DFT results

CrF3 in R-3c was studied in r2SCAN, where its proportion of the positive part of the thermal expansion coefficient α at room temperature cancelled by phonons with Grüneisen parameter γ < 0, from the r2SCAN functional equals 0.00 %, its mean linear thermal expansion coefficient at room temperature within the full quasi-harmonic approximation (r2SCAN) equals 19.9 ppm/°C and its thermoelastic relaxation strength ΔTE (r²SCAN, T = 300 K) equals 10.16 parts per thousand.
The (10-10) surface of NdCu4Be in P-6m2 was studied in r2SCAN, where its surface energy per unit area equals 1.4 J/m².
Within HSE06, Li2VF4 in Imma is found to have a calculated Eg^dir of 4.61 eV.
B20 RuSi (temperature: 600) was studied in a constant relaxation time in r2SCAN with spin-orbit coupling, where its intrinsic (undoped) thermoelectric power at 600 K equals -68 uV/K.
Within r2SCAN+rVV10, In₄SnBi₄ in I4/m, #87 is found to have a density ρ of 9.09 g cm⁻³, a signed distance to the hull of all other phases (positive above) of 131 meV/atom, a crystal binding energy relative to isolated atoms of 2.60 eV per atom and a D(EF) of 0.56 per eV per atom.
Within r2SCAN, TbMgPd in P6̄2m, #189 (remark: 4f levels left out) is found to have a calculated VBM–CBM gap of 0.0 eV.
Within r2SCAN, at 300 K with vibrations, Sc2ZnN in Cmcm is found to have a phonon-corrected volume V at room temperature from the r2SCAN meta-GGA of 15.24 A^3/atom.
Within MPB, on r2SCAN with the gap of HSE06, InGaAsP in R3m is found to have a min. pitch of two adjacent waveguides operating at 1550 nm of 1080 nm.
Within r2SCAN+DMFT at 600 K with a fixed double counting, paramagnetic, with an assumed rate for phonons, Fe8In2Si in C2/m is found to have a dc resistivity ρ at T = 600 K (DMFT) of 142 micro-ohm cm.
Within r2SCAN, Cu2HgSiS4 in Pmn21 is found to have a lattice thermal conductivity κa at room temperature from r2SCAN BTE calculations of 1.70 W/(m·K), a lattice thermal cond. κ_latt ∥ b (T = 300 K, r2SCAN, Boltzmann eq.) of 1.18 W/(m·K), a lattice contribution to the c-axis thermal conductivity at room temperature from Boltzmann transport theory at the r2SCAN level of 1.55 W/(m·K), a MFP below which phonons contribute 50% of κ_lat at room temperature (r²SCAN, BTE) of 90.7 nm, a κL (avg., isotopically pure, 300 K, r2SCAN-BTE) of 1.48 W/(m·K) and a 4-phonon to total scattering rate ratio for heat-carrying modes (phonon BTE, r2SCAN, 300 K) of 22.3 %.
NiCd in Fd-3m was studied in r2SCAN, where its enthalpy of formation equals 0.0 eV per atom.
orthorhombic CaHfO₃ (temperature: 300) was studied in HSE06, where its highest principal lattice thermal conductivity at room temperature from the Peierls–Boltzmann equation with the HSE06 hybrid functional equals 5.15 W/(m·K), its isotropic average of κl at room temperature in the absence of isotopic disorder (HSE06 Boltzmann transport calculation) equals 4.82 W/(m·K), its Γ_4ph/Γ_total of heat-carrying modes (300 K, BTE, HSE06) equals 10.6 %, its κ-weighted median phonon MFP (HSE06, BTE, 300 K) equals 30.0 nm, its BTE-calculated a-axis lattice thermal conductivity κL at room temperature at the HSE06 level equals 4.30 W/(m·K) and its BTE-calculated LTC along the b axis at room temperature using HSE06 equals 4.90 W/(m·K).
Cd₂AsBr in I4̄2d, #122 was studied in r2SCAN+rVV10, where its max. principal κL (300 K, BTE, r2SCAN) equals 0.71 W/(m·K).
Within r2SCAN, for its lowest face, Cu₃In₂ in P3̄m1, #164 is found to have a surface energy of 1.04 J/m² and an electron work function of 4.35 eV.
Within HSE06, Be₂Ge₂AsP₃ in C2, #5 is found to have a BTE-calculated a-axis lattice thermal conductivity κL at room temperature at the HSE06 level of 58.69 W/(m·K), a BTE-calculated LTC along the b axis at room temperature using HSE06 of 53.24 W/(m·K), a κL,c (300 K, BTE, HSE06) of 54.93 W/(m·K), a κ-weighted median phonon MFP (HSE06, BTE, 300 K) of 506.0 nm, an isotropic average of κl at room temperature in the absence of isotopic disorder (HSE06 Boltzmann transport calculation) of 62.81 W/(m·K) and a Γ_4ph/Γ_total of heat-carrying modes (300 K, BTE, HSE06) of 4.8 %.
HoMn₂Ge₂ in I4/mmm, #139 was studied in r2SCAN (remark: 4f moments left out), where its largest local moment equals 3.51 μB, its spontaneous magnetization equals 0.00 T, its absolute spin polarisation at the Fermi level equals 0.00 % and its energy change from FM to the most stable non-FM ordering equals -52 meV per magnetic atom.